Simulation summary

Calculations on interstitial B at the coincidence interface of B20 CoSi(001) with O-terminated α-quartz SiO2(0001) (preferred site, area per solute 1.54 nm², surface cell ratio 8:7, relative rotation 0°, residual SiO₂ strain 2.9% / 1.8%) with DFT-r2SCAN (remark: an idealized interface, with no sites tried inside the SiO2; the partner has distorted; the host has moments that may be an artifact; the interface was relaxed in a higher electronic state) yield a smallest B-Co spacing around the B solute of 1.99 Å, a smallest B-Si spacing around the B solute of 2.33 Å, a q_Bader of the B solute of -0.27 e, an on-site moment of the B solute by Hirshfeld population analysis of 0.01 Bohr magnetons and a Voronoi volume VV of solute B of 8.8 Å³.